NaTlSb2S4 in C2/m by PBE0@PBE => calculated minimum vertical band gap 1.677 eV
HfZrO4 in Pmmn by PBE => lattice parameter a 3.608 angstrom, b 3.608 angstrom, cell length c 10.49 angstrom, D_calc 8.113 g cm⁻³, mean nearest-neighbor separation 2.076 angstrom, minimum nearest-neighbour distance for Zr 2.075 angstrom
In3PAsSb in Imm2, orthorhombic, (100) biaxial strain, ε = +0.75% by AM05 => total energy per atom referenced to zero strain 1.001 meV per atom, average in-plane stress (tensile positive) 0.723 GPa
B2 AlRu, uniaxially strained by -1% along [111] by LDA => lowest ω_opt(Γ) (< 0 if imaginary) 318.6 cm^-1